compound  symmetry  case  experiment  functional  remark  result
(101̄1) Pt₂Cu₃ surface  R3̄m  t_film = 4.6 Å  -  DFT (PBEsol)  -  work function Φ 5.24 eV
In2TeSe  R3m  -  -  DFT (LDA)  doubtful: the gap is so narrow that the bands may be crossed or inverted  calculated Eg^dir 0.191 eV
(001) Sr₂PdO₃ surface  Immm  t_film = 19.1 Å  -  DFT (r2SCAN)  -  mean nearest-neighbour distance 2.184 Å; vertical distance between the film's topmost and bottommost nuclei 16.92 Å; shortest interatomic contact 2.003 Å
(112̄0) CdGa₄As₄Se surface  R3m  t_film = 4.1 Å  -  DFT (PBE)  -  electron affinity 3.68 eV
K₂O₆BrCl  R3m  neutral K monovacancy (site 1 of 2), simulation box of 70 atoms  -  DFT (LDA)  doubtful: the moment doesn't fit the electron count, so bands are partly filled on this k-mesh  total spin magnetic moment of the cell 0.646 Bohr magnetons; largest on-site spin moment 0.022 Bohr magnetons
(100) In₂AlAs₃ surface  I4̄m2  t_film = 10.5 Å  -  optB88-vdW  -  electron affinity 4.10 eV
(100) TiVGe₂Si₂ surface  C2  t_film = 4.2 Å  -  DFT (LDA)  doubtful: it includes the strain energy of another functional's geometry  γ_surf 1.68 J m⁻²
theta-Al2O3  C2/m  -  band gap = 7.4 eV (θ)  HSE06@PBE  -  calculated energy band gap 6.49 eV